Simulation summary

compound & case & functional & remark & result \\
\hline
H interstitial in low-density amorphous InGaZnO$_{4}$ (4.75 g/cm³) & mean over sites & DD-PBE0 & a learned potential made the glass; not checked against measurements; some of its traps are shallow in r2SCAN, and may ionise in a larger cell & energy of a hydroxyl with two nearby trapped electrons relative to the hydride in charge state -1 -0.46 eV \\
amorphous SiO2 with 4.1 OH per nm² & gain peak (mostly the C-H stretch of CH bonded to two C) in the infrared difference spectrum (after less before, reacting groups only, field normal to the surface, 20 cm-1 line width) of the step O-H* + SiPh(OMe)3 → O-SiPh(OMe)2* + MeOH, 1.5 nm² cell & r2SCAN+rVV10 & not checked against measurements; one small patch, and a learned potential made the glass; the product may have lower forms & IR intensity gain per cell, expressed as a single line of equal peak height 1.9 km/mol \\